gas-phase reaction [Ga(nPr)3]2 → 2 Ga(nPr)3 by r2SCAN-D4//PBE0-D3(BJ) => dissociation enthalpy at 298 K 24.4 kJ/mol
gas-phase reaction [SnH2]2 → 2 SnH2 by ωB97M-V//PBE0-D3(BJ) (remark: not checked against measurements) => dissociation enthalpy at 298 K 148.2 kJ/mol, Gibbs energy of reaction at 298 K and 1 bar 104 kJ/mol, Gibbs energy of reaction at 500 K and 1 bar 73 kJ/mol, Gibbs energy of reaction at 700 K and 1 bar 44 kJ/mol
gas-phase reaction [AlMeCl2]2 → 2 AlMeCl2 by ωB97M-V//PBE0-D3(BJ) => dissociation enthalpy at 298 K 128.0 kJ/mol, Gibbs energy of reaction at 298 K and 1 bar 76 kJ/mol, Gibbs energy of reaction at 500 K and 1 bar 39 kJ/mol, Gibbs energy of reaction at 700 K and 1 bar 4 kJ/mol
gas-phase reaction [AlMe2(OtBu)]2 → 2 AlMe2(OtBu) by r2SCAN-D4//PBE0-D3(BJ) (remark: not checked against measurements) => dissociation enthalpy at 298 K 262.3 kJ/mol
gas-phase reaction [Be(OiPr)2]2 → 2 Be(OiPr)2 by ωB97M-V//PBE0-D3(BJ) (remark: not checked against measurements) => dissociation enthalpy at 298 K 242.4 kJ/mol, Gibbs energy of reaction at 298 K and 1 bar 171 kJ/mol, Gibbs energy of reaction at 500 K and 1 bar 121 kJ/mol, Gibbs energy of reaction at 700 K and 1 bar 72 kJ/mol
gas-phase reaction [Zr(SH)4]2 → 2 Zr(SH)4 by ωB97M(2)//PBE0-D3(BJ) (remark: not checked against measurements) => dissociation enthalpy at 298 K 151.6 kJ/mol
the gas-phase reaction [AgEt]2 → 2 AgEt by r2SCAN-D4//PBE0-D3(BJ) (remark: not checked against measurements) => dissociation enthalpy at 298 K 81.1 kJ/mol
the gas-phase reaction [HfBr4]2 → 2 HfBr4 by CCSD(T)//PBE0-D3(BJ) (remark: not checked against measurements) => dissociation enthalpy at 298 K 30.5 kJ/mol
gas-phase reaction [In(vinyl)3]2 → 2 In(vinyl)3 by CCSD(T)//PBE0-D3(BJ) (remark: not checked against measurements) => dissociation enthalpy at 298 K 82.9 kJ/mol
gas-phase reaction [FeCl2]2 → 2 FeCl2 by PBE0-D3(BJ) (remark: a ground state's spin is unsure) => dissociation enthalpy at 298 K 137.2 kJ/mol, reaction entropy at 298 K and 1 bar 164 J/(mol K)
gas-phase reaction [Be(OtBu)2]2 → 2 Be(OtBu)2 by r2SCAN-D4//PBE0-D3(BJ) (remark: not checked against measurements) => dissociation enthalpy at 298 K 230.1 kJ/mol
gas-phase reaction [AlH2(OiPr)]2 → 2 AlH2(OiPr) by r2SCAN-D4//PBE0-D3(BJ) (remark: not checked against measurements) => dissociation enthalpy at 298 K 257.8 kJ/mol
gas-phase reaction [AlCl2(SH)]2 → 2 AlCl2(SH) by CCSD(T)//PBE0-D3(BJ) (remark: not checked against measurements) => dissociation enthalpy at 298 K 163.8 kJ/mol
gas-phase reaction [Lu(OtBu)3]2 → 2 Lu(OtBu)3 by ωB97M(2)//PBE0-D3(BJ) (remark: not checked against measurements) => dissociation enthalpy at 298 K 334.0 kJ/mol
the gas-phase reaction [ZnHF]2 → 2 ZnHF by r2SCAN-D4//PBE0-D3(BJ) (remark: not checked against measurements) => dissociation enthalpy at 298 K 126.8 kJ/mol
gas-phase reaction [InCl2(OEt)]2 → 2 InCl2(OEt) by ωB97M(2)//PBE0-D3(BJ) (remark: not checked against measurements) => dissociation enthalpy at 298 K 247.9 kJ/mol